{"formula": "a-InGaZnO₄ at a low density of 5.53 g/cm³", "case": "Zn atom (neighbours O at 1.89, 1.99, 2.03 and 2.12 Å; nearest metal Ga at 2.61 Å; 2.71 Å from the defect) at interstitial H (charge 0; as H on metal; nearest metals Zn at 1.7 Å, In at 2.4 Å, Zn at 2.7 Å, Zn at 3.0 Å and Zn at 3.8 Å)", "xc": "LAK on r2SCAN geometries", "remark": "a learned potential made the glass; the structure isn't a minimum in HSE06; the isotropic part lacks core polarization; this form is never the stable one in HSE06", "⁶⁷Zn Fermi contact coupling constant [MHz]": -10.9, "principal ⁶⁷Zn hyperfine coupling constant of smallest magnitude [MHz]": -10.0, "⁶⁷Zn hyperfine tensor eigenvalue of second-largest magnitude [MHz]": -11.0, "principal ⁶⁷Zn HFCC (largest in magnitude) [MHz]": -11.5}